Calculated properties

* HF adsorbate on RhSi(011) in the MnP structure type (axis setting b < a < c), Si-terminated and precovered with 10.1 F atoms per nm², simulation cell of 1.58 nm² in the surface plane: rev-vdW-DF2 (remark: the surface itself rearranges; the layer rearranges into a lower form than its reference; the layer has a lower arrangement that the search missed; may include a further rebuilding of the surface) intra-adsorbate F–H bond length 0.96 Å